First-principles data

Within r2SCAN, GaMnSm3S7 (P63) (remark: 4f moments left out) is found to have a total magnetic moment per atom of 0.00 μB/atom.

LiVO(PO4)·2H2O (Cmce) was studied in r2SCAN+U (remark: the magnetic order is undecided), where its total magnetic moment per atom equals 0.07 μB/atom.

Within PBEsol, NbBa2O4 (I4/mmm) is found to have a total magnetic moment per atom of 0.00 μB/atom.

diiron arsenide (P4/nmm) was studied in r2SCAN, where its total magnetic moment per atom equals 0.00 μB/atom.

Hf3ZrO (C2/c) was studied in r2SCAN, where its total magnetic moment per atom equals 0.00 μB/atom.

Within r2SCAN, W3TeO12 (P1) is found to have a total magnetic moment per atom of 0.00 μB/atom.

CaCoF6 (R-3) was studied in r2SCAN+U (remark: the magnetic order is undecided), where its total magnetic moment per atom equals 0.12 μB/atom.

Within r2SCAN+U, CrRb2O3 (P21/m) is found to have a total magnetic moment per atom of 0.00 μB/atom.

antimony pentachloride (P63/mmc) was studied in r2SCAN+D4, where its total magnetic moment per atom equals 0.00 μB/atom.

Ga3Ti2Zr3 (P63/mcm) was studied in r2SCAN (remark: the magnetic order is undecided), where its total magnetic moment per atom equals 0.22 μB/atom.

Within HSE06+D3, ZnHgGe2As4 (I-4) is found to have a total magnetic moment per atom of 0.00 μB/atom.

Au2TeS (Cm) was studied in r2SCAN, where its total magnetic moment per atom equals 0.00 μB/atom.